amorphous HfO₂ surface bearing 6.7 OH groups per nm², reaction O-[C6H11]* + Hf(NMe2)4 → O-Hf(NMe2)3* + [C6H11]NMe2 (Hf(NMe2)4 = tetrakis(dimethylamido)hafnium) at a full inhibitor layer of 3-hexyne (bound by hexyne + H* → C6H11*; 2.5 per nm²), 1.19 nm² supercell by r²SCAN+rVV10 (remark: not checked against measurements; an unconfirmed saddle; one patch of a glass that a learned potential made) → saddle-point energy relative to the isolated reactants 0.63 eV, activation energy from the adsorbed state 1.40 eV
amorphous SiO₂ surface bearing 4.1 OH groups per nm², reaction O-[C4H12NSi]* + Ta(NMe2)5 → O-Ta(NMe2)4* + [C4H12NSi]NMe2 (Ta(NMe2)5 = pentakis(dimethylamido)tantalum) at a full inhibitor layer of bis(dimethylamino)dimethylsilane (bound by SiMe2(NMe2)2 + H* → SiC4H12N* + C2H7N; 2.1 per nm²), less one molecule per cell,, 1.45 nm² supercell by rev-vdW-DF2//r²SCAN+rVV10 (remark: not checked against measurements; from a constrained structure, not a true saddle; one patch of a glass that a learned potential made; the reference layer relaxed to a lower form; the slab has a lower form) → saddle-point energy relative to the isolated reactants 1.13 eV, activation energy from the adsorbed state 1.92 eV